DFT results

r2SCAN meta-GGA predicts that NbC (niobium monocarbide) in #194 has a density of 7.77 g/cm³, a cohesive energy of 7.65 eV/atom and a states at Fermi level of 0.241 per eV per atom. Measurements on NbC (Fm-3m) find a cohesive energy of 384 kcal/mol. Measurements on NbC (face-centred cubic, Fm-3m) find a density of 7.82 g/cm³.
r2SCAN meta-GGA gives FeB-type YPt in #62 a density of 10.69 g/cm³, an energy above competing phases of -96 meV/atom, a cohesive energy of 6.25 eV/atom and a states at Fermi level of 0.57 per eV per atom.
r²SCAN+rVV10 predicts that La$_{2}$AcWO$_{6}$Cl$_{3}$ in #11 has a density of 6.94 g/cm³ and a cohesive energy of 6.51 eV/atom.
r2SCAN meta-GGA predicts that VWHg in #129 has a density of 14.12 g/cm³, a cohesive energy of 4.23 eV/atom and a states at Fermi level of 0.342 per eV per atom.
r2SCAN meta-GGA predicts that ErBO$_{3}$ (erbium orthoborate) in #15 has a density of 7.09 g/cm³ and an energy above competing phases of -59 meV/atom.
r2SCAN meta-GGA predicts that Ti$_{8}$O$_{15}$ in #12 has a density of 4.00 g/cm³, an energy above competing phases of 6 meV/atom, a cohesive energy of 6.77 eV/atom and a states at Fermi level of 0.16 per eV per atom.
r2SCAN meta-GGA gives Al$_{4}$GeO$_{8}$ in #14 a density of 4.55 g/cm³, an energy above competing phases of 36 meV/atom and a cohesive energy of 6.09 eV/atom. Experimentally, Al4GeO8 (phase not stated) has a density of 3.63 g/cm³.
r2SCAN meta-GGA gives Ba$_{2}$Pa$_{2}$O$_{7}$ in #227 a density of 7.22 g/cm³, an energy above competing phases of 48 meV/atom and a cohesive energy of 6.98 eV/atom.